RhSi (Pnma), randomly placed interstitial C atoms, 6.0 per 100 lattice sites; DFT (PBEsol) (remark: the interstitials may not be on their most stable site; a cell changed shape, which a film might not allow); typical d_NN(C–C): 4.25 Å; typical separation of C from its nearest Rh neighbour: 1.96 Å; typical separation of C from its nearest Si neighbour: 1.87 Å; typical d_NN(Rh–Rh): 2.81 Å; typical separation of Rh from its nearest Si neighbour: 2.37 Å; typical d_NN(Si–Si): 2.68 Å